First-principles data

At the r2SCAN+rVV10 level, orthorhombic BiInSe₃ in Cmc2₁ shows an electron effective mass m* (in-plane) of 0.29 m_e, a density of states effective mass for electrons of 0.54 m_e, a N_C (300 K) of 1e+19 cm⁻³, a CB1–CB2 separation of 0.29 eV, a hole mass of 0.64 m_e and a hole mass m_h along the layers of 0.50 m_e.
According to r2SCAN+rVV10, monoclinic Cd(BF₄)I in C2/m has an electron effective mass m* (in-plane) of 0.61 m_e, a density of states effective mass for electrons of 0.59 m_e, a N_C (300 K) of 1.1e+19 cm⁻³, a CB1–CB2 separation of 0.81 eV, a hole mass of 3.5 m_e and a hole mass m_h along the layers of 2.9 m_e.
At the r2SCAN+rVV10 level, triclinic LiSc(IO₃)₄ in P1̄ shows an electron effective mass m* (in-plane) of 1.4 m_e, a density of states effective mass for electrons of 1.2 m_e, a N_C (300 K) of 3.2e+19 cm⁻³, a CB1–CB2 separation of 0.49 eV, a hole mass of 3.1 m_e and a hole mass m_h along the layers of 3.3 m_e.
According to r2SCAN+rVV10, monoclinic BiSI in P2₁/m has an electron effective mass m* (in-plane) of 0.24 m_e, a density of states effective mass for electrons of 0.41 m_e, a N_C (300 K) of 6.7e+18 cm⁻³, a CB1–CB2 separation of 0.75 eV, a hole mass of 1.4 m_e and a hole mass m_h along the layers of 1.5 m_e.
According to r2SCAN+rVV10, monoclinic C₂H₁₀Ce₂F₁₀N₂ in C2/c has an electron effective mass m* (in-plane) of 46 m_e, a density of states effective mass for electrons of 39 m_e, a N_C (300 K) of 6.1e+21 cm⁻³, a CB1–CB2 separation of 0.00 eV, a hole mass of 15 m_e and a hole mass m_h along the layers of 16 m_e.
According to r2SCAN+rVV10, PtAu2F6 in P21/c has an electron effective mass m* (in-plane) of 1.6 m_e, a density of states effective mass for electrons of 3.4 m_e, a N_C (300 K) of 1.6e+20 cm⁻³, a CB1–CB2 separation of 0.00 eV, a hole mass of 2.2 m_e and a hole mass m_h along the layers of 1.5 m_e.
According to r2SCAN+rVV10, monoclinic EuAl₂Br₈ in P2/c has an electron effective mass m* (in-plane) of 0.37 m_e, a density of states effective mass for electrons of 0.31 m_e, a N_C (300 K) of 4.3e+18 cm⁻³, an E(next same-spin CB) − E(lowest CB) of 0.44 eV, an absolute energy difference between the majority- and minority-spin conduction band edges of 0.14 eV and a hole density-of-states effective mass of 38 m_e.
According to r2SCAN+U+rVV10, monoclinic CrIrCl₆ in C2 has an electron effective mass m* (in-plane) of 8.3 m_e, a density of states effective mass for electrons of 5.9 m_e, a N_C (300 K) of 3.6e+20 cm⁻³, an E(next same-spin CB) − E(lowest CB) of 0.03 eV, an absolute energy difference between the majority- and minority-spin conduction band edges of 0.73 eV and a hole mass of 3.1 m_e.
According to r2SCAN+rVV10, monoclinic PTeSe₃ in P2₁/c has an electron effective mass m* (in-plane) of 2.1 m_e, a density of states effective mass for electrons of 1.9 m_e, a N_C (300 K) of 6.5e+19 cm⁻³, a CB1–CB2 separation of 0.00 eV, a hole mass of 1.4 m_e and a hole mass m_h along the layers of 1.4 m_e.
According to r2SCAN+rVV10, monoclinic YAgCl₄ in P2/m has an electron effective mass m* (in-plane) of 1.0 m_e, a density of states effective mass for electrons of 4.8 m_e, a N_C (300 K) of 2.6e+20 cm⁻³, a CB1–CB2 separation of 0.67 eV, a hole mass of 3.1 m_e and a hole mass m_h along the layers of 2.1 m_e.
According to r2SCAN+rVV10, monoclinic Fe₂VSe₃ in P2₁/m has an electron effective mass m* (in-plane) of 6.5 m_e, a density of states effective mass for electrons of 6.5 m_e, a N_C (300 K) of 4.2e+20 cm⁻³, an E(next same-spin CB) − E(lowest CB) of 0.20 eV, a hole mass of 0.55 m_e and a hole mass m_h along the layers of 0.40 m_e.
At the r2SCAN+rVV10 level, AuInS2 in Ibam shows an electron effective mass m* (in-plane) of 0.41 m_e, a density of states effective mass for electrons of 0.61 m_e, a N_C (300 K) of 1.2e+19 cm⁻³, a CB1–CB2 separation of 0.11 eV, a hole mass of 0.53 m_e and a hole mass m_h along the layers of 0.50 m_e.